Ge(OH)₃-OH(aq), starting species, no attack yet on the dash-marked bond; B3LYP-D4/C-PCM; Ge-O distance (bond to the leaving group): 1.774 Å
decomposition step of surface-bound cyclic CH₂CH₂CH₂CH₂CH to cyclic CH₂CH₂CH₂CHCH plus adsorbed H on Al/Rh-terminated RhAl(110); rev-vdW-DF2 (remark: not checked against measurements); reaction energy (each species adsorbed separately): -0.65 eV
Ni₂Al₃ (P3̄m1, #164), Si replacing Al, Al sublattice, 2d sites; r²SCAN; relaxation volume (180-site supercell): -3.4 Å³; distance from the defect atom to the nearest Ni atom: 2.36 Å; Bader charge of the Si defect atom: -0.20 e
Cu substituting for Ni at the Σ7 (321)[-111] symmetric tilt grain boundary in CsCl-type NiAl, one solute atom per 0.92 nm²; PBEsol (remark: not checked against measurements); Rice-Wang change in the work of separation per solute atom (negative if embrittling) (solute left where the cleavage finds it): 0.12 eV
bare m-HfO₂(001) surface, surface Hf atom (bonded to 5 O, and to O of the adsorbate; 0.9 Å below the adsorbate-free surface's top heavy atom; one of 2 alike) beside reacted EtOH (split into C2H5O (on Hf) and H (on O)), adsorption density 0.95 nm⁻²; PBEsol ΔSCF on r2SCAN+rVV10 geometries (remark: its lab check passed, but had no case like this; the surface is metastable, as it has a lower form; other products may be lower; less sure for a transition metal in a compound); core-level Hf 4f7/2 binding-energy shift (relative to the substrate's own line): 0.05 eV
(011) head-to-tail 90° domain wall in ferroelectric orthorhombic ZrO₂ (Pca21), a twin that exchanges b and c, by the operation (a,c,b); r2SCAN+rVV10 (remark: not checked against measurements); wall energy: 273.2 mJ/m²; barrier for the whole wall to move one step (with oxygen staying in its cation tetrahedron): 7.0 mJ/m²; field that removes the barrier for the whole wall to move at 0 K (with oxygen staying in its cation tetrahedron): 0.59 MV/cm; change in polarization across the wall (with oxygen staying in its cation tetrahedron): 76.1 μC/cm²; expansion across the wall: 10 pm
aqueous [TiOCl2(H2O)3], distorted octahedral, singlet; B3LYP-D4/C-PCM with no outer waters (remark: a structure keeps a stray imaginary mode); O-H bond length of the most positive H: 0.971 Å; zero-point energy: 208.1 kJ/mol; coordination number of Ti: 6
Y adatom on free-standing monolayer 2H-WS₂; rev-vdW-DF2 (remark: the same atoms are lower as another defect; not checked against measurements); formation energy when neutral (from hcp Y): 2.26 eV
L12 Pt3Ga (Pm-3m), r2SCAN structure; PBEsol + Boltzmann transport with a constant mean free path (remark: the same calculation in r2SCAN missed its lab check; the lattice has imaginary phonons at 295 K in one or more functionals); apparent carrier density from the size of the mean Hall coefficient at 295 K: 3.11 ×10²² cm⁻³; Hall mobility at 295 K per nm of mean free path: 1.72 cm²/(V s)
TiSi₂(131) surface step SiBrI(ad) → SiI(ad) + Br(ad) (Strukturbericht C54, Si/Ti-terminated, cell edges a < b < c); rev-vdW-DF2 (remark: not checked against measurements; a bond is so stretched that an adsorbate may be little more than its pieces; the surface itself rearranges); reaction energy (each species adsorbed separately): 0.15 eV
In-Ga-Zn oxide (amorphous, 2:3:1 metal atomic ratio), O atom (bonded to 1 In and 2 Ga; 2.83 Å from the defect) at an O vacancy (charge 0; the missing O was bonded to 1 In and 2 Ga; nearest metals Ga at 1.5 Å, Ga at 1.5 Å, In at 2.3 Å, Ga at 2.7 Å and Ga at 3.5 Å); HSE06 on r2SCAN geometries (remark: such values missed their lab check; a learned potential made the glass; the sign means little, as η is near 1); quadrupole coupling C_Q of ¹⁷O: 3.90 MHz
a-InGaZnO₄ (cooling rate 3 K/ps), Zn atom (bonded to 4 O; 3.93 Å from the defect) at an O vacancy holding two H (charge +2; as one H on metal and a hydroxyl; the missing O was bonded to 3 In and 1 Zn; nearest metals In at 2.1 Å, In at 2.1 Å, In at 2.6 Å, Zn at 2.7 Å and Ga at 3.2 Å); HSE06 on r2SCAN geometries (remark: such values missed their lab check; a learned potential made the glass; the sign means little, as η is near 1); quadrupole coupling C_Q of ⁶⁷Zn: -22.1 MHz
gas-phase dissociative electron attachment e⁻ + CoMe(CO) → CoMe⁻ + CO; CCSD(T)//ωB97X-D3(BJ) (remark: not checked against measurements; a ground state's spin is unsure); thermochemical threshold energy at 0 K: 0.92 eV
β-Si₃N₄, H interstitial, ground-state structure at each charge state q; r²SCAN (remark: not checked against measurements); transition level above valence band (+1/-1): 2.67 eV; pressure coefficient of the transition level's height above the valence band (+1/-1): 7 meV/GPa; pressure coefficient of the transition level's depth below the conduction band (+1/-1): 7 meV/GPa
gas-phase dissociative ionization e⁻ + Mo(MeCp)(CO)2 → Mo(CO)2⁺ + MeCp + 2 e⁻; PBE0-D3(BJ)//ωB97X-D3(BJ) (remark: not checked against measurements); thermochemical threshold energy at 0 K: 11.35 eV
isolated neutral Ti–I atom pair, lowest state identified, atoms colliding head-on, vs. initial relative kinetic energy; scalar-relativistic Hartree-Fock (remark: not checked against measurements); distance of closest approach (at 1000 eV): 0.615 Å; distance of closest approach (at 3000 eV): 0.4284 Å
indium zinc oxide (amorphous, 1 In per 3 Zn), O atom (bonded to 1 In and 3 Zn; 3.06 Å from the defect) (the higher in coupling of 2 such) at an O vacancy (charge +2; the missing O was bonded to 1 In and 3 Zn; nearest metals In at 2.1 Å, Zn at 2.3 Å, Zn at 2.7 Å, Zn at 3.1 Å and Zn at 3.2 Å); r²SCAN (remark: such values missed their lab check; a learned potential made the glass); quadrupole coupling C_Q of ¹⁷O: 3.00 MHz; field-gradient asymmetry η: 0.48
an O vacancy with added 2 F near the interface of amorphous SiO2 on amorphous InGaZnO4, 3.3 Å into the amorphous InGaZnO4 from interface 1; HISS (remark: one site in one model; shallow levels aren't counted); stable charge across the gap of amorphous InGaZnO4: 0.00 e
α-Al2O3 (R-3c), As on O's site, charge 0, spin 1/2, about C2 symmetry; DD-PBE0 on HSE06 geometries; net spin on all the Al atoms: 0.12 electrons; net spin on all the As atoms: 0.60 electrons; net spin on all the O atoms: 0.28 electrons
gas-phase dissociation Mo(NtBu)2(NH2)⁺ → Mo(NtBu)2⁺ + NH2; ωB97M-V//ωB97X-D3(BJ) (remark: not checked against measurements); dissociation energy at 0 K: 3.61 eV
Mo (110), bare, reaction MoOCl4 → MoOCl3* + Cl* at a full inhibitor layer of trimethoxy(propyl)silane (bound by Si(nPr)(OMe)3 → SiC5H13O2* + CH2O* + ½ H2; 2.0 per nm²), less one molecule per cell,, 1.54 nm² surface unit cell, gas-phase pressure of 10 Pa; transition-state theory on r2SCAN+rVV10 (remark: not checked against measurements; an upper limit; with estimated vibrations); log10 of the reaction probability per collision (400 °C): 0.0
near-interfacial H_i defect in an a-HfO₂/a-InGa₃Zn₂O₈ stack, 3.3 Å inside a-InGa₃Zn₂O₈ from interface 2, O coordination number 1 (q = +1) and 1 (q = -1); r²SCAN (remark: one site in one model; shallow levels aren't counted; includes a wider rearrangement of the stack; its depth differs with its charge); stable charge across the gap of amorphous InGa3Zn2O8: 1 e
reaction Cu(iPr-amd)* + O* → Cu(CH3CH(CH3)NC(CH3)NC(CH3)CH3)* + OH* on Cu(111), iPr-amd: N,N'-diisopropylacetamidinate; optB88-vdW//rev-vdW-DF2 (remark: the same calculation in rev-vdW-DF2 missed its lab check); activation barrier from the separately adsorbed reactants: 0.74 eV
gas-phase reaction BiH2(OiPr) → BiH + iPrOH; r2SCAN-D4//PBE0-D3(BJ) (remark: not checked against measurements; the products need a change of spin); activation enthalpy at 298 K (one step): 135.4 kJ/mol
oxidative addition RhCl(CO)₂(g) + SiH₂Cl₂(g) → Rh(SiH₂Cl)Cl₂(CO)₂(g); ωB97X-D3(BJ); Hirshfeld charge on the Rh in the first reactant: 0.27 e; Si-Cl distance (reacting bond in the second reactant): 2.04 Å; Si-Cl Mayer bond order (reacting bond in the second reactant): 1.18; Hirshfeld charge on the Si in the second reactant: 0.35 e
gaseous GeMe3(NC4H8), name: trimethyl(pyrrolidino)germane; binary-encounter-Bethe (BEB) theory on Hartree-Fock orbitals with an ωB97M-V threshold (remark: not checked against measurements); electron-impact ionization rate coefficient (Maxwellian electrons, kT = 2 eV): 7e-16 m³/s; electron-impact ionization rate coefficient (Maxwellian electrons, kT = 3 eV): 4.9e-15 m³/s; electron-impact ionization rate coefficient (Maxwellian electrons, kT = 5 eV): 3.1e-14 m³/s; electron-impact ionization rate coefficient (Maxwellian electrons, kT = 10 eV): 1.6e-13 m³/s
Ce-doped antipolar orthorhombic Pbca ZrO₂ with 6.25% of the cation sites occupied by Ce, epitaxially strained to the (111) plane of the polar phase at -1% biaxial strain, in its own lowest-energy orientation, single Zr₃₀Ce₂O₆₄ SQS; LDA (remark: not checked against measurements); calculated band gap (counting any defect levels): 2.35 eV
WSi₂ (I4/mmm, #139), vacancy-mediated Ag diffusion, substituting for Si, as a complex with a vacant Si site; r²SCAN (remark: this method missed its lab check; may not be converged with the cell's size); activation energy of diffusion at a fixed vacancy concentration: 1.05 eV
isolated neutral H–Si atom pair, Φ = V/V_C, with V_C the bare-nucleus Coulomb repulsion, lowest electronic state found; scalar-relativistic r2SCAN (remark: not checked against measurements); screening function (1.2 Å apart): -0.0107
the gas-phase dissociative electron attachment e⁻ + TaMeCl2 → TaCl2⁻ + CH3; CCSD(T)//ωB97X-D3(BJ) (remark: not checked against measurements; a ground state's spin is unsure); thermochemical threshold energy at 0 K: 1.34 eV
gas-phase ion-pair formation e⁻ + triaz → CH3CHNNNCH(CH3)2⁺ + CH3⁻ + e⁻, parent molecule: the neutral radical of the 1,3-diisopropyltriazenido ligand; PBE0-D3(BJ)//ωB97X-D3(BJ) (remark: not checked against measurements); thermochemical threshold energy at 0 K: 9.29 eV
Al4Ca (I4/mmm), Ca on Al's site, the 4d Al site; r2SCAN + dilute-defect thermodynamics (remark: not checked against measurements); effective formation energy at low temperature (stoichiometric crystal): 2.77 eV